First-principles data

According to RPBE, Si at the Σ5 (210)[001] symmetric tilt grain boundary in bcc Mo (1.13 solute atoms per nm²) (remark: the same calculation in r2SCAN missed its lab check) has a segregation energy at the most favorable segregation site, referenced to the lowest-energy bulk Mo site (negative means segregation is favorable) of -1.35 eV.